Calculated properties

With DFT (r2SCAN), we obtain for a neutral titanium vacancy (next to 4 Ti and 12 Zn) in ordered Hf₀.₂₅Ti₀.₇₅Zn₂ in P3m1 (36-atom supercell) a density of electronic states g(E) within roughly 0.4 eV on either side of the Fermi level of 0.468 states/eV per atom, a spin polarisation in the vicinity of the Fermi level of -2.10 %, a total magnetization of the cell of 13.65 μB and a maximum atom-resolved spin moment of 1.468 μB.
With HSEsol, we obtain for hydrogen replacing nitrogen in ZnTi₂N in P6₃/mmc (substituted fraction x = 1/8) a density of electronic states g(E) within roughly 0.4 eV on either side of the Fermi level of 0.390 states/eV per atom.
Calculations on a neutral Nb-on-Ta antisite (8-fold site) in Ta3NbMo2 in P4/mmm (24-atom cell) with r²SCAN+SOC yield a density of electronic states g(E) within roughly 0.4 eV on either side of the Fermi level of 0.958 states/eV per atom.
Calculations on a neutral nickel-on-platinum antisite defect in Ni₃PdPtFe₃ in P4mm (32-atom supercell) with hybrid DFT (HSE06) yield a density of electronic states g(E) within roughly 0.4 eV on either side of the Fermi level of 0.352 states/eV per atom, a spin polarisation in the vicinity of the Fermi level of -53.80 %, a total magnetization of the cell of 51.39 μB and a maximum atom-resolved spin moment of 3.501 μB.
With hybrid DFT (HSE06), we obtain for silver replacing copper in CuPdHf₆ in C2/m (substituted fraction x = 1/4) a density of electronic states g(E) within roughly 0.4 eV on either side of the Fermi level of 0.724 states/eV per atom.
Calculations on gold replacing silver (site 1 of 7) in Sn₄Ag₁₁Ni in Pmm2 (substituted fraction x = 1/22) with DFT (PBEsol) yield a density of electronic states g(E) within roughly 0.4 eV on either side of the Fermi level of 0.323 states/eV per atom.
With hybrid DFT (HSE06), we obtain for Al₃Zr₂Hf₂ in Cmmm a density of electronic states g(E) within roughly 0.4 eV on either side of the Fermi level of 0.390 states/eV per atom.
In the lab, MnTe2 (cubic, Pa-3) shows an ordered moment of 5 μB (for Mn, 4.2 K). Calculations on MnTe2 in Cmcm with DFT-LDA yield a density of electronic states g(E) within roughly 0.4 eV on either side of the Fermi level of 0.474 states/eV per atom and a maximum atom-resolved spin moment of 2.969 μB.
Calculations on NbZrHf₂S₈ in P-3m1 with HSE06+D3(BJ) yield a density of electronic states g(E) within roughly 0.4 eV on either side of the Fermi level of 0.175 states/eV per atom.
Calculations on iridium replacing rhodium (next to 12 Rh) in CoRh₇ in Fm-3m (substituted fraction x = 1/28) with DFT-LDA (remark: not the ground state) yield a density of electronic states g(E) within roughly 0.4 eV on either side of the Fermi level of 1.452 states/eV per atom, a spin polarisation in the vicinity of the Fermi level of 1.65 %, a total magnetization of the cell of 9.996 μB and a maximum atom-resolved spin moment of 1.571 μB.
Calculations on Al substituting for Zn in Pt2CuZn in P4/mmm (1 in 8) with r²SCAN+SOC (remark: doubtful: the average over energy may be far from the value at the Fermi level itself, and can even change the other way) yield a density of electronic states g(E) within roughly 0.4 eV on either side of the Fermi level of 0.474 states/eV per atom.
With DFT (PBEsol), we obtain for sulfur replacing phosphorus in chromium phosphide in P-6m2 (12.5% S doping) a density of electronic states g(E) within roughly 0.4 eV on either side of the Fermi level of 0.565 states/eV per atom.